When ZrLi₂Rb₂Se₄ [C222] is calculated with PET-MAD-S 1.6+D3(BJ) (machine-learned potential), the Voigt–Reuss–Hill shear modulus is 11.39 GPa, the Young's modulus E in the Hill approximation is 28.45 GPa, the Voigt-Reuss-Hill Poisson ratio ν_VRH is 0.249, the polycrystalline longitudinal sound velocity is 3.012 km s⁻¹, the polycrystalline shear wave velocity is 1.740 km s⁻¹ and the Debye temperature from elastic constants is 187.1 K. We ran PET-OMat-S (machine-learned potential) on PdCo₃Mn₄ [P4/mmm] and found that its Voigt–Reuss–Hill shear modulus is 75.42 GPa, its Young's modulus E in the Hill approximation is 200.3 GPa, its c11 is 249.8 GPa, its c12 is 135.9 GPa, its c13 is 177.8 GPa and its c33 is 296.3 GPa.